DFT results

crystal, space group, theory, remark, result
double perovskite NaLa2TaO6, -, HSE06 hybrid DFT, -, calculated bandgap energy 5.75 eV
trigonal Au3 Pb7 Pt7 Sc3 Sn3 Th3 Zr4, No. 156, r2SCAN+rVV10, -, magnetic moment 0.00 Bohr magnetons per atom
hexagonal C1 N2 Ta2 Ti1, No. 186, r2SCAN meta-GGA, -, magnetic moment 0.00 Bohr magnetons per atom
orthorhombic Eu1 La1 N3, No. 63, r2SCAN meta-GGA, -, elastic shear modulus 61 GPa; Young's modulus of elasticity 153 GPa
rhombohedral Cu2 Ni1 Th1, No. 166, r2SCAN meta-GGA, -, volume 15.9 A^3/atom
orthorhombic Fe1 Ge6 Ta2, No. 71, r2SCAN meta-GGA, -, crystallographic density D_x 10.16 g/cm3; E_compound − E_competing phases 197 meV atom⁻¹; E_coh per atom 4.84 eV/atom; electronic density of states at the Fermi level N(E_F) 0.25 per eV per atom
tetragonal copper(I) sulfate (231), No. 88, r2SCAN+U+rVV10, may be polar, specific surface energy 0.39 J m⁻²
K2NaInSb2, Ibam, "the study of doping limits (r2SCAN+rVV10, against HSE06's band edges)", -, "lowest Fermi level attainable by p-type doping, referenced to the VBM -0.11 eV; CBM energy minus n-type Fermi-level pinning energy -0.09 eV"
rhombohedral B1 La1 N2, No. 167, r2SCAN+rVV10, -, compression modulus 148 GPa
Pd3AuBi2Sb6, R-3, r2SCAN meta-GGA, -, formation energy -0.23 eV/atom
trigonal Ca2 N2 O1 Sn1, No. 164, r2SCAN+rVV10, -, volume 13.2 A^3/atom
La4CuGaAs2F2, P63/mmc, r2SCAN meta-GGA, -, formation energy -2.06 eV/atom